1. scission of chemisorbed Ni(PF$_{3}$) into adsorbed Ni and adsorbed PF$_{3}$ on Si-terminated NiSi$_{2}$(111): rev-vdW-DF2 Ni-P distance in the transition state (breaking bond) 3.63 Å, magnitude of the transition state's imaginary frequency (rigid slab) 28 cm-1, net Bader charge on the adsorbate in the transition state -0.33 e, zero-point correction to the forward barrier -0.04 eV